Computed values

beta-Ga$_{2}$O$_{3}$ (space group C2/m, no. 12), hydrogen in an interstitial position complexed with sulfur incorporated on the oxygen sublattice, q = +1, 3-fold coordinated O site, host O–Ga bond lengths 1.84–1.94 Å by r2SCAN meta-GGA → Bader charge of O (one atom 2.8 Å from the defect's centre) -1.29 e, Bader charge of Ga (one atom 3.0 Å from the defect's centre) 1.90 e, Bader charge of Ga (one atom 3.3 Å from the defect's centre) 1.91 e, Bader charge of O (one atom 3.3 Å from the defect's centre) -1.31 e, Bader charge of O (one atom 3.5 Å from the defect's centre) -1.30 e, Bader charge of Ga (one atom 3.6 Å from the defect's centre) 2.00 e
the reaction Mo(cyclo[C(CHCH3)CHCHCHCHCH])(PhEt)* → Mo(PhEt)* + cyclo[C(CHCH3)CHCHCHCHCH]* on Mo(110), PhEt: ethylbenzene by harmonic transition-state theory on RPBE//rev-vdW-DF2 (remark: the barrier may be far too high, as the path may not begin at the reactant's lowest pose) → log10 of the forward rate constant in s⁻¹ (200 °C) 11.6, log10 of the forward rate constant in s⁻¹ (300 °C) 12.0, log10 of the forward rate constant in s⁻¹ (400 °C) 12.2, log10 of the backward rate constant in s⁻¹ (300 °C, per site at unit coverages) 6.1
A15 Mo$_{3}$Ge by TASK (remark: not checked against measurements) → product ρλ of resistivity and mean free path (constant mean free path) 9.40 ×10⁻¹⁶ Ω m²
Si2Cl6 adsorbed on Co/Si-terminated CoSi(100) by rev-vdW-DF2 (remark: this method missed its lab check on binding energies; some starts fell apart, so it may be short-lived) → harmonic free energy of adsorption at 10 Pa (200 °C) -0.36 eV, harmonic free energy of adsorption at 10 Pa (300 °C) -0.08 eV, harmonic free energy of adsorption at 10 Pa (400 °C) 0.19 eV